{"compound": "orthorhombic HfNb2P", "space_group": "Cmcm, No. 63", "method": "r2SCAN meta-GGA", "B0 [GPa]": 180}
{"compound": "triclinic IrNZr6", "space_group": "P-1, No. 2", "method": "r2SCAN meta-GGA", "B0 [GPa]": 127}
{"compound": "orthorhombic ordered YIn0.75Ga0.25", "space_group": "Pmm2, No. 25", "method": "r2SCAN meta-GGA", "B0 [GPa]": 64}
{"compound": "rhombohedral C3Ti4", "space_group": "R-3m, No. 166", "method": "r2SCAN meta-GGA", "B0 [GPa]": 185}
{"compound": "cubic B6Co22Sb", "space_group": "Fm-3m, No. 225", "method": "r2SCAN meta-GGA", "B0 [GPa]": 232}
{"compound": "orthorhombic La2PdPt", "space_group": "Amm2, No. 38", "method": "r2SCAN meta-GGA", "B0 [GPa]": 80}
{"compound": "monoclinic GeNiP3", "space_group": "Cc, No. 9", "method": "r2SCAN meta-GGA", "B0 [GPa]": 112}
{"compound": "orthorhombic ordered AgSn0.5Ge0.5Se2", "space_group": "Pmn2_1, No. 31", "method": "r²SCAN+rVV10", "B0 [GPa]": 41}
{"compound": "orthorhombic BaGa2Rh2", "space_group": "Fddd, No. 70", "method": "r2SCAN meta-GGA", "B0 [GPa]": 81}
{"compound": "monoclinic Hf5N5Ti", "space_group": "C2/m, No. 12", "method": "r2SCAN meta-GGA", "B0 [GPa]": 247}
{"compound": "trigonal Hf2N3Y", "space_group": "P-3m1, No. 164", "method": "r2SCAN meta-GGA", "B0 [GPa]": 241}
{"compound": "tetragonal Ca4Se5Y", "space_group": "I4/m, No. 87", "method": "r²SCAN+rVV10", "B0 [GPa]": 60}